DFT results

Task: estimate the transition-state theory on PBE0-D3(BJ) result for the gas-phase reaction Rh(EtCp)(C2H4)2 + H2 → RhH(C2H4)2 + EtCpH (remark: not checked against measurements; the saddle lies below the separated products; oxidative addition wasn't searched).
Answer: base-10 logarithm of the per-molecule reaction rate in s⁻¹ at 200 °C and p(co-reactant) = 100 Pa -13.1, base-10 logarithm of the per-molecule reaction rate in s⁻¹ at 300 °C and p(co-reactant) = 100 Pa -10.1 and base-10 logarithm of the per-molecule reaction rate in s⁻¹ at 400 °C and p(co-reactant) = 100 Pa -8.0

Q: What does r2SCAN-D4//PBE0-D3(BJ) give for the gas-phase reaction Sr(OiPr)2 → Sr(OiPr) + OiPr (remark: not checked against measurements)?
A: The bond dissociation enthalpy, ΔH_298 is 366.5 kJ mol⁻¹.

Task: estimate the DFT-r2SCAN result for rock salt GaN with Zn on 12.5% of the cation sites and Ti on 12.5% of the cation sites (stress-free, one quasi-random Ga36Zn6Ti6N48 cell) (remark: not checked against measurements).
Answer: a 4.242 Å

Task: estimate the DFT-r2SCAN result for a Si dangling bond (backed by two Si and one O) with added OH near the interface of La-doped HfO2/SiO2 on Si(001) (0.4 Å into the silicon from its lower (001) interface with SiO2 (interface 4)) (remark: one site in one model; the site was built around H, so may be tight; a lower structure may be missing; not checked against measurements).
Answer: free-radical OH binding energy (positive for binding), total charge 0 unchanged 5.23 eV, binding energy (positive if bound) relative to a free OH radical (Fermi level at the VBM of Si) 5.23 eV, binding energy (positive if bound) relative to a free OH radical (Fermi level at mid-gap of Si) 5.23 eV and binding energy (positive if bound) relative to a free OH radical (Fermi level at the CBM of Si) 5.23 eV

Task: estimate the r2SCAN+rVV10 result for the etch step (*O)3SiF + SF4(g) → (*O)2SiF2 + *OSF3 (SF4 breaking the Si-O back bond) on a-SiO2 with 4.1 surface OH sites per nm² (cleavage of the 1.60 Å bond of the Si initially coordinated by F at 1.58 Å and O at 1.60, 1.61 and 1.63 Å, cell area 1.45 nm²) (remark: one patch of a glass that a learned potential made; one site of one small amorphous model; the reference surface relaxed to a lower form; the surface is metastable, as it has a lower form; charges from the smooth valence density).
Answer: Bader charge summed over all atoms from the incoming gas in the adsorbed-product configuration -0.29 e

Task: estimate the RPBE//rev-vdW-DF2 result for an adlayer of SiH on Co/Si-terminated CoSi(100) (1.17 nm² cell) (remark: not checked against measurements; a forced packing, past saturation).
Answer: E_form per adsorbate (mean, 15.4 nm⁻², reference states SiH4(g), H2(g)) 0.23 eV

Q: What does r2SCAN + T-matrix and Boltzmann transport give for K_C in diamond (C) (defect charge +1, spin moment 2 μ_B, phonon-electron scattering not included) (remark: this method missed its lab check on dopants that give free carriers; leaves out scattering by the defect's spin or reorientation)?
A: The defect density required to reduce the lattice thermal conductivity by 10% at 300 K is 1.3e+18 cm^-3 and the defect density required to reduce the lattice thermal conductivity by 50% at 300 K is 1.9e+19 cm^-3.

Task: estimate the DD-RSH-CAM result for P on O's site in Si2ON2 in Cmc21 (remark: this method missed its lab check on levels).
Answer: 0–0 transition energy for electron capture starting from charge state 0 4.07 eV, structural relaxation energy after a defect of charge 0 captures an electron 0.95 eV, average phonon energy for electron capture in charge state 0 75 meV, lower bound on the Huang–Rhys factor S for electron capture in charge state 0 12.6, classical barrier for nonradiative electron capture in the 0 charge state 2.56 eV and PL band maximum ħω_max for radiative capture of a CBM electron in charge state 0 3.12 eV

Task: estimate the r2SCAN+rVV10 result for the reaction C6H9* + H2O → hexyne + OH* at a full inhibitor layer of 3-hexyne (bound by hexyne → C6H9* + ½ H2; 3.2 per nm²) on bare Ru(0001) (1.57 nm² cell) (remark: this method missed its lab check on layers' densities and losses).
Answer: adsorbed-product state energy with respect to the isolated reactants -0.60 eV, E(separated products) − E(separated reactants) 2.18 eV, reaction energy from the separated reactants to the separated products, with the surface annealed 1.91 eV and E_des of the gaseous product 2.78 eV

Q: What does r2SCAN+rVV10 give for the reaction GeH3Cl(g) → GeH3* + Cl* (dissociative adsorption) at two bonded surface atoms (bare Si and bare Si) on otherwise H-covered Si(110) (1.25 nm² cell)?
A: The Ge-Si internuclear distance across the new bond in the optimized product structure is 2.40 Å and the Cl-Si internuclear distance across the new bond in the optimized product structure is 2.09 Å.

Q: What does PBE0-D3(BJ)//ωB97X-D3(BJ) give for the gas-phase dissociative electron attachment e⁻ + CF3C≡CH → CF3CC⁻ + H (parent molecule: 3,3,3-trifluoropropyne) (remark: not checked against measurements)?
A: The thermodynamic threshold (T = 0 K) is 1.74 eV.

Q: What does HSE06 on r2SCAN geometries give for an O atom (neighbours Ga at 1.86 Å (which has 3 O), Ga at 1.88 Å (4 O), In at 2.24 Å (6 O); 3.08 Å from the defect) at an O vacancy (charge +1; the missing O was bonded to 1 Ga and 2 Zn; nearest metals Ga at 1.9 Å, Zn at 2.3 Å, Zn at 2.3 Å, Zn at 3.1 Å and In at 3.7 Å) in low-density amorphous InGaZnO4 (5.24 g/cm³) (remark: not checked against measurements; a learned potential made the glass; this form is never the stable one in HSE06)?
A: The contact hyperfine parameter for O-17 is -88.0 MHz, the smallest-magnitude ¹⁷O A-tensor principal component is -79.0 MHz, the ¹⁷O HFC tensor principal value of intermediate magnitude is -80.0 MHz and the ¹⁷O hyperfine coupling A_zz (largest-magnitude principal value) is -106 MHz.

Task: estimate the r2SCAN+rVV10//rev-vdW-DF2 result for an AlF overlayer on the Al-terminated (110) face of γ-TiAl (cell cross-section 1.37 nm^2) (remark: not checked against measurements; at best metastable in rev-vdW-DF2; lies above a mixture of thinner and denser layers in rev-vdW-DF2; the slab's lower magnetic state isn't used).
Answer: average chemisorption or physisorption energy per adsorbate at 11.0 per nm², negative if bound -2.45 eV

Task: estimate the ωB97M-V//ωB97X-D3(BJ) result for the loss of Cl⁻ from AlCl(OH) on gas-phase electron attachment to leave neutral Al(OH) (remark: not checked against measurements).
Answer: thermodynamic threshold (T = 0 K) -0.75 eV

Q: What does HSE06 + Boltzmann transport with a constant mean free path give for L12 TaIr3 in Pm-3m (r2SCAN structure) (remark: not checked against measurements)?
A: The [ρ(B) − ρ(0)]/ρ(0) (orbital, B ⊥ J, mean of three axes, Bλ = 100 T nm) is 0.32 %, the [ρ(B) − ρ(0)]/ρ(0) (orbital, B ⊥ J, mean of three axes, Bλ = 1000 T nm) is 22 %, the longitudinal orbital magnetoresistance Δρ/ρ at Bℓ = 100 T nm, averaged over three axes is 0.054 % and the longitudinal orbital magnetoresistance Δρ/ρ at Bℓ = 1000 T nm, averaged over three axes is 0.84 %.

Q: What does r2SCAN+rVV10 give for H-covered Cu(111) at a coverage of 6.1 H atoms/nm², starting from the clean surface (0.66 nm^2 surface supercell) (remark: this method missed its lab check on level shifts)?
A: The φ is 4.93 eV and the work function change relative to the unmodified surface is -0.01 eV.

Task: estimate the PBE0-D3(BJ) result for the gas-phase reaction Pt(triaz)2 → Pt(triaz) + triaz (triaz: 1,3-diisopropyltriazenido) (remark: not checked against measurements).
Answer: bond dissociation enthalpy, ΔH_298 434.1 kJ mol⁻¹ and ΔS(298 K, 1 bar) for the reaction 255 J/(mol K)

Q: What does r2SCAN+rVV10//rev-vdW-DF2 give for the reaction SiHCl2* → SiHCl* + Cl* on Mo(110) (remark: the same calculation in rev-vdW-DF2 missed its lab check; the saddle is mainly another motion than the bond's breaking)?
A: The activation barrier relative to the adsorbed reactant is 0.01 eV.

Task: estimate the PBEsol ΔSCF on r2SCAN+rVV10 geometries result for a Si atom (in Cl5Si2; bonded to 2 Cl and Si, and to N of the surface) of reacted Si2Cl6 (split into Cl5H2NSi2 (with NH2 from the slab, with no bond to the surface) and Cl (on Al)) on AlN(0001), with NH2 on three in four of the top Al atoms and NH3 on the rest (coverage 1.00 per nm²) (remark: not checked against measurements; the slab has an unscreened polarization field; other products may be lower).
Answer: Si 2p3/2 binding energy shift relative to Si bonded to 3 Cl and Si in gas-phase Si2Cl6 -2.45 eV

Task: estimate the DFT-r2SCAN result for Ge (Fd-3m) doped with 0.781 at.% substitutional Tl (3.4×10²⁰ cm⁻³) (periodic arrangement of neutral dopant atoms, undoped bulk r2SCAN cell dimensions, without spin-orbit coupling, E_CBM evaluated at L) (remark: not checked against measurements).
Answer: doping-induced shift of the lowest VBM-derived level -0.523 eV, spectral weight w of the lowest-lying state split from the VB edge 9 %, E_v(doped) − E_v(undoped) for the second-lowest sublevel of the split edge 0.103 eV and spectral weight of the second-lowest sublevel of the split valence band edge 90 %

Q: What does r2SCAN+rVV10 give for the reaction NiCl2(NMe3)2* + 2 H* (on O) → Ni vacancy holding 2 H + NiCl2(NMe3)2(g) at a top Ni atom (originally bonded to 5 O) on bare NiO(100) (1.38 nm² cell) (remark: not checked against measurements)?
A: The desorption energy of the etching product is 2.07 eV.

Task: estimate the DFT-r2SCAN result for an In atom (bonded to 5 O; 2.07 Å from the defect) at an O vacancy (charge +2; the missing O was bonded to 1 In and 3 Zn; nearest metals In at 2.1 Å, Zn at 2.3 Å, Zn at 2.7 Å, Zn at 3.1 Å and Zn at 3.2 Å) in a-InZnO (In:Zn = 1:3) (remark: such values missed their lab check, which had only other elements; a learned potential made the glass; the sign means little, as η is near 1).
Answer: quadrupole coupling constant C_Q of ¹¹⁵In -139 MHz and electric field gradient asymmetry parameter 0.96

Q: What does transition-state theory on optB88-vdW//r2SCAN+rVV10 give for tricarbonyl(2,3-dimethylbutadiene)ruthenium adsorbed on a full inhibitor layer of butanal (bound by butanal → C4H8O*; 0.9 per nm²) on non-crystalline Si3N4 with 4.3 surface NH2 and 4.3 surface NH per square nanometer (1.16 nm² slab cell, gas phase at 10 Pa) (remark: not checked against measurements; one patch of a glass that a learned potential made; the slab has a lower form; with estimated vibrations)?
A: The log10 of the equilibrium fractional coverage by the intact molecule at 250 °C, ignoring reactions is -5.9.

Task: estimate the r2SCAN ΔSCF on r2SCAN+rVV10 geometries result for a C atom (bonded to 3 H and Al) of intact adsorbed AlMe3 on bare RuAl(110) (coverage 1.00 per nm²) (remark: its lab check passed, but had no case like this).
Answer: carbon 1s electron binding energy below the Fermi level after calibration against a single experimental peak 283.16 eV